Computed values

- polar o-phase (Pca21) HfO2 (100) film with 6 layers of metal ions and vacuum on both sides, polar axis [001], HCl-covered surfaces (2 HCl/25 Å² each): PBEsol on r2SCAN+rVV10 geometries (remark: not checked against measurements; the bare film is only metastable) binding energy per adsorbed HCl relative to the pristine film (negative for favorable binding) -1.314 eV
- polar o-phase (Pca21) ZrO2 (011) film with 8 layers of metal ions and vacuum on both sides, spontaneous polarization along c, positive termination takes up 2 OH⁻ and negative termination 2 H⁺, both per 38 Å²: r2SCAN on r2SCAN+rVV10 geometries (remark: not checked against measurements; includes the effect of the field from its faces' net charge; the bare film is only metastable; it may have no barrier to the lower form; only metastable) total-energy change per pair of compensating surface charges, relative to the bare film, with H2O consumed (negative if favored) -1.683 eV